Computed values

[r2SCAN with semicore states] amorphous Ga-Zn oxide (Ga:Zn = 2:1), O atom (bonded to 2 Ga and 1 Zn at 1.79 to 1.90 Å), defect-free, quenched sample 4 (remark: such values missed their lab check; a learned potential made the glass): quadrupole coupling C_Q of ¹⁷O = 5.54 MHz
[B3LYP-D4/C-PCM] aqueous cleavage of the Si-O bond of Si(OH)2-O in the ring Si(OH)2O(Si(OH)2O) (a cluster model of strained SiO2) by H3PO4, 3 further explicit waters, etchant at 1 mol/L, associative path (remark: this method missed its lab check): Gibbs energy rise at 25 °C (between the two points that set ωB97M-V's barrier) = 3.0 kJ/mol
[r2SCAN ΔSCF] In-Zn-O in the amorphous phase (In:Zn at. ratio 1:5), O atom (of a hydroxyl; neighbours Zn at 2.04 Å (which has 4 O), Zn at 2.06 Å (4 O), Zn at 2.09 Å (4 O); H at 0.977 Å; 0.98 Å from the defect) at interstitial H (charge -1; as a hydroxyl; nearest metals Zn at 2.4 Å, Zn at 2.4 Å, Zn at 2.5 Å, Zn at 2.6 Å and Zn at 2.6 Å) (remark: a learned potential made the glass; it may ionize in a larger cell; metals trap two of the electrons, and in HSE06 such forms are almost never as stable as charge +1; includes a lasting rearrangement of the glass; without the cell's charged background, about 0.2 eV higher per unit of positive charge): core-level O 1s binding-energy shift (relative to its element's mean in the defect-free film) = 1.80 eV
[r2SCAN with half a core hole] amorphous In-Ga oxide (In:Ga = 2:1), O atom (neighbours In at 2.06 Å (which has 5 O), In at 2.15 Å (6 O), In at 2.28 Å (6 O), In at 2.42 Å (6 O)), defect-free, quenched sample 8, 1 eV broadening, energy scale calibrated to ZnO's measured peak (remark: such values missed their lab check; a learned potential made the glass): onset of the O K-edge absorption (where the cross-section reaches 0.25 Mb) = 531.42 eV, centroid of the O K-edge absorption (over 528 to 548 eV) = 538.10 eV, peak energy of the O K-edge absorption (1st of 4 peaks) = 533.3 eV, peak energy of the O K-edge absorption (2nd of 4 peaks) = 535.5 eV, peak energy of the O K-edge absorption (3rd of 4 peaks) = 538.8 eV, peak energy of the O K-edge absorption (4th of 4 peaks) = 541.0 eV
[r2SCAN with half a core hole] amorphous oxide with a metal composition of In:Ga:Zn = 4:1:1, O atom (neighbours Ga at 1.88 Å (which has 4 O), Ga at 1.96 Å (4 O), Zn at 2.15 Å (3 O), In at 2.16 Å (5 O); 2.33 Å from the defect) at an O vacancy (charge 0; the missing O was bonded to 2 In, 1 Ga and 1 Zn; nearest metals Zn at 1.7 Å, Ga at 2.0 Å, In at 2.4 Å, In at 2.6 Å and Ga at 3.2 Å), 1 eV broadening, energy scale calibrated to ZnO's measured peak (remark: such values missed their lab check; a learned potential made the glass): onset of the O K-edge absorption (where the cross-section reaches 0.25 Mb) = 532.20 eV, centroid of the O K-edge absorption (over 528 to 548 eV) = 538.90 eV, peak energy of the O K-edge absorption (1st of 2 peaks) = 536.4 eV, peak energy of the O K-edge absorption (2nd of 2 peaks) = 539.3 eV
[PBEsol ΔSCF on r2SCAN+rVV10 geometries] a-Al2O3 (7.2 OH/nm²), N atom (bonded to 2 C and Zr) of intact adsorbed ZrCp(NMe2)3, coverage 0.45 per nm² (remark: its lab check passed, but had no case like this; one small patch, and a learned potential made the glass; the surface is metastable, as it has a lower form; at best metastable, as a reacted form is lower; a bond of the surface opens): core-level N 1s binding energy (from the vacuum level of the adsorbate-free surface, calibrated to one measured line) = 403.65 eV
[r2SCAN+rVV10] layered Ruddlesden-Popper perovskite Ba5Sn4O13, stress-free, space group I4/mmm (remark: not checked against measurements): effective coordination number of Sn = 6, largest displacement of Sn from its ideal site = 0.02 Å, largest displacement of O from its ideal site = 0.02 Å
[r2SCAN ΔSCF] In-Zn-O in the amorphous phase (In:Zn at. ratio 1:3), Zn atom (with a share of the trapped electrons; neighbours O at 1.98, 2.03 and 2.08 Å; nearest metal Zn at 2.49 Å; 2.49 Å from the defect) at interstitial H (charge -1; as a hydroxyl; nearest metals Zn at 2.2 Å, Zn at 2.4 Å, Zn at 2.5 Å, Zn at 2.5 Å and Zn at 2.6 Å) (remark: not checked against measurements; a learned potential made the glass; it may ionize in a larger cell; metals trap two of the electrons, and in HSE06 such forms are almost never as stable as charge +1; without the cell's charged background, about 0.2 eV higher per unit of positive charge): core-level Zn 2p binding-energy shift (relative to its element's mean in the defect-free film) = 0.24 eV
[r2SCAN+rVV10//rev-vdW-DF2] surface reaction SiH3OCH3(a) → CH3O(a) + SiH3(a) on ZrSi2(021) terminated by Si (cell with c < a < b) (remark: the same calculation in rev-vdW-DF2 missed its lab check): activation barrier from the adsorbed reactant = 0.23 eV, energy of the transition state relative to the gas-phase reactant = -0.82 eV
[RPBE on rescaled r2SCAN geometries] TiSi2 (titanium disilicide) (Fddd), freestanding 1.24-nm-thick (111)-oriented thin film, with a the shortest axis and c the longest, 20 atomic layers, both faces Si-terminated and cut 0.28 Å above the next Si layer, with 4.4 Cl atoms/nm² adsorbed in an ordered layer on the top face (remark: not checked against measurements; for the clean film: partly reconstructed from the ideal cut): adsorption energy per Cl atom (against ½ Cl2, negative if bound, without zero-point energy) = -1.70 eV
[LAK with a full core hole on r2SCAN geometries] In-Zn-O in the amorphous phase (In:Zn at. ratio 1:1), O atom (neighbours In at 2.03 Å (which has 4 O), In at 2.23 Å (5 O), In at 2.30 Å (6 O), In at 2.32 Å (6 O)), defect-free, quenched sample 6, 1 eV broadening, energy scale calibrated to ZnO's measured peak (remark: not checked against measurements; a learned potential made the glass): peak cross-section of the O K-edge absorption (1st of 4 peaks) = 0.70 Mb, peak cross-section of the O K-edge absorption (2nd of 4 peaks) = 0.73 Mb, peak cross-section of the O K-edge absorption (3rd of 4 peaks) = 0.57 Mb, peak cross-section of the O K-edge absorption (4th of 4 peaks) = 0.36 Mb
[r2SCAN+rVV10] a shorted capacitor of polar (Pca21) Hf0.5Zr0.5O2 (001) between W(110) electrodes, 8 cation planes thick, ordered alloy, bcc W strained to fit the film, abrupt single-domain model, polarization counted from cubic fluorite, with Mo in place of the metal of the electrode's first plane at its top interface (remark: not checked against measurements): difference between the polarities in the two interfaces' mean electron barrier (polarized up minus down) = -0.27 eV, energy difference between the polarities (polarized up minus down) = 0.20 J/m², voltage on the top electrode that makes both polarities equally stable (to first order) = -0.17 V
[GGA-PBEsol] Zr diffusion along the Σ9 (221)[1-10] symmetric tilt grain boundary in fcc Cu (remark: the same calculation in r2SCAN missed its lab check): segregation energy from its most stable site in bulk Cu (negative if bound) = -0.94 eV
[rev-vdW-DF2] Co/Si-terminated CoSi(100) with one Co atom 3.0 Å below the surface replaced by Rh (remark: this method missed its lab check on pure metals; the clean slab may be magnetic): substitution energy (Rh taken from solid Rh, Co returned to ferromagnetic solid Co) = -0.11 eV
[PW6B95-D3(BJ)//ωB97X-D3(BJ)] gas-phase reaction Ta(OH)Cl4 + H2O → Ta(OH)2Cl3 + HCl (remark: the same calculation in ωB97M-V missed its lab check on activation energies): activation enthalpy at 298 K (from separated reactants, singlet path) = 3.8 kJ/mol
[BEEF-vdW on rev-vdW-DF2 geometries] bare TiN(100) surface, ordered monolayer of the phosphonic acid C18H39O3P (R-PO(OH)2 → RPO3H* + ½ H2, R = octadecyl), 4.48 molecules per nm², 2 per cell (remark: this kind of calculation missed its lab check; such changes were mostly too negative): change in work function on coating = 0.51 eV
[HSE06-D3(BJ)//r2SCAN+rVV10] β-Si3N4(0001) with 6.0 OH and 6.0 NH per nm², etch step (*N)2Si(OH)2 + H2O(g) → (*N)Si(OH)3 + *NH (H2O breaking the Si-N back bond; once the site has reacted with 1 H2O; the site also has a dative bond to *NH2), 1.50 nm² cell (remark: includes the relief of any strain from the step before; one edge is a state of the slab's back; other bonds change too; the surface is metastable, as it has a lower form): calculated gap of the thin slab with its surface states (with the products adsorbed) = 5.03 eV
[HSE06-D3(BJ)//r2SCAN+rVV10] GaN(0001) with three F for every four top Ga atoms, reaction Ga* + F* + CH3OH(g) → Ga(OCH3)* + HF(g) at a top Ga atom (originally bonded to 3 N and 3 F), 1.40 nm² cell (remark: not checked against measurements; the polar slab has an unscreened field): reaction energy of the ligand's uptake = -0.39 eV
[r²SCAN] H interstitial in amorphous In-Mg-O (In:Mg = 5:1), 145-atom sample no. 3 (remark: a learned potential made the glass; not checked against measurements; the RPA puts such levels lower in energy): transition level below conduction band (+1/-1, between each charge's most stable site, counting only the hydride at -1) = -1.46 eV
[r²SCAN] 2H-tungsten(IV) sulfide, C(S)-V(W), 2H polytype, at the measured lattice, charge -2, C1 symmetry, local vibrational mode: the 4th highest of 4, mostly of atoms other than the defect's C, in a phonon gap (remark: its lab check passed, but had no case like this): harmonic wavenumber = 284 cm-1, harmonic wavenumber (¹³C in place of ¹²C at the defect's C) = 284 cm-1
[r2SCAN on r2SCAN+rVV10 geometries] free-standing ZrO2 slab (parent phase: polar orthorhombic Pca21, orientation: (100), cation layers: 6), polar axis c, 1×2 cell, bare, doped with 1 La for Zr and 1 F for O per 51 Å² cell, dopants in the second cation layer (remark: not checked against measurements): solution energy (taking up hexagonal La2O3 and HF and giving off monoclinic ZrO2 and H2O) = -0.723 eV per La, change on doping in the vacuum-level step (face near the dopants minus far face) = 0.55 eV
[ωB97M-V/SMD//B3LYP-D4 with 12 explicit outer waters] the aqueous equilibrium [ZnI(H2O)5]⁺ + I⁻ ⇌ [ZnI2(H2O)2] + 3 H2O (remark: this method missed its lab check; the method's mean absolute error on like measurements is 2.5 log units): log10 of the binding constant at 25 °C = -1.2, standard Gibbs energy of reaction at 25 °C = 6.8 kJ/mol
[a mean-field microkinetic model on r2SCAN+rVV10//rev-vdW-DF2 (worse than guessing on published processes)] thermal HfSi ALD on Si-terminated HfSi(210) (b < c < a) using a HfCl4/Si2H6 pulse sequence, doses: 10 Pa for 2 s then 100 Pa for 10 s, with 5 s purges (remark: this model missed its lab check; no growth of HfSi; that may be false, as this functional puts deposition too far uphill): net Hf growth per cycle (400 °C) = 0.00 atoms/nm², net Si growth per cycle (400 °C) = 0.00 atoms/nm²
[BEEF-vdW on rev-vdW-DF2 geometries] clean (001) surface of monoclinic ZrO2, ordered monolayer of the alcohol C10H5F17O (R-OH → RO* + H*, R = 1H,1H,2H,2H-perfluorodecyl, H* on a surface anion), 2.48 molecules per nm², 2 per cell (remark: this kind of calculation missed its lab check; such changes were mostly too negative; the surface may rebuild to a lower form): change in work function on coating (the step in the vacuum level, with no band bending) = -0.42 eV
[harmonic transition-state theory on r2SCAN+rVV10//rev-vdW-DF2] reaction HCl* → Cl* + H* on Ni-terminated δ-Ni2Si(100) (axes b < a < c) precovered with 5.7 Cl per nm², 1.05 nm² cell (remark: the same calculation in rev-vdW-DF2 missed its lab check on clean surfaces' barriers; an adsorbed state may be short-lived): log10 of the forward rate constant in s⁻¹ (200 °C) = 10.6, log10 of the forward rate constant in s⁻¹ (300 °C) = 11.1, log10 of the forward rate constant in s⁻¹ (400 °C) = 11.5
[r2SCAN+rVV10] non-polar orthorhombic (Pbcn) HfO2 with In on 6.25% of the cation sites and compensating vacancies on 1.56% of the O sites, clamped to the polar phase's (001) plane at 0% biaxial strain, in its own lowest orientation, one quasi-random Hf30In2O63 cell: mean Bader charge of In = 1.99 e, mean Bader charge of Hf = 2.74 e, mean Bader charge of O = -1.37 e
[r²SCAN] cubic Y2O3 (Ia-3), Cu on Y's site, on the Y site with 6 O neighbours at a mean 2.28 Å, net spin 1 μB at charge +1 and 2 μB at charge 0, in a metastable form at charge 0 (remark: a lower electronic state was found; such energies were too low in their lab check): vertical emission energy if radiative (electron capture at charge +1) = 2.95 eV
[r2SCAN+rVV10] parallel bilayer of Sb2Te3 with its upper layer shifted 7/12 of the cell's long diagonal from AbCaB BcAbC stacking, sites lettered from the bottom, anions in capitals, AbCaB CaBcA is at 1/3 (remark: not checked against measurements): energy relative to AbCaB CaBcA stacking = 34.68 meV per unit cell, interlayer spacing between the facing atomic planes = 3.266 Å
[ωB97M-V//ωB97X-D3(BJ)] Cr(CO)5⁺ + PF3 dissociation channel of isolated Cr(CO)5(PF3)⁺ (remark: not checked against measurements; far from the other functionals; the double hybrid and the other functionals disagree; a ground state's spin is unsure): dissociation energy at 0 K = 1.25 eV
[r²SCAN] rutile tin(IV) oxide, C(O), net spin 0 μB at charge 0 and 1 μB at charge -1 (remark: one charge is never the lowest (negative U); a lower electronic state was found): mass-weighted displacement ΔQ between the charge states (0/-1) = 1.86 amu^½ Å, largest displacement of an atom between the charge states (0/-1) = 0.08 Å
[DD-RSH-CAM] rutile germanium(IV) oxide, C(O) (remark: the host's gap may be too wide): transition level above valence band (+4/+2) = 2.88 eV, transition level below conduction band (+4/+2) = 2.31 eV, transition level above valence band (+2/0) = 3.02 eV, transition level below conduction band (+2/0) = 2.17 eV
[r2SCAN+rVV10] Si(100)-2×1 slab with one NH2 on every dimer atom on one side of the row and one H on every dimer atom on the other, reaction N-H* + SiH3(NiPr2) → N-SiH3* + HNiPr2 (first ligand exchange), 1.18 nm² cell (remark: not checked against measurements): adsorption energy before reaction (negative if bound) = -0.44 eV, reaction energy (from the separated reactants to the separated products) = -0.29 eV, reaction energy (from the separated reactants to the separated products, at the best site found) = -0.37 eV, reaction energy (from the separated reactants to the adsorbed products, before desorption) = -0.86 eV, desorption energy of the gaseous product = 0.57 eV